{"formula": "monoclinic BiHg4S2Cl5", "sg": "P21, No. 4", "xc": "r2SCAN+rVV10", "mean Bader basin volume (Bi) [Å³]": 20.3, "mean Bader basin volume (Hg) [Å³]": 26.0, "mean Bader basin volume (S) [Å³]": 26.4, "mean Bader basin volume (Cl) [Å³]": 31.3}
{"formula": "rhombohedral Sr2Au3", "sg": "R-3m, No. 166", "xc": "r²SCAN", "mean Bader basin volume (Sr) [Å³]": 20.1, "mean Bader basin volume (Au) [Å³]": 33.7}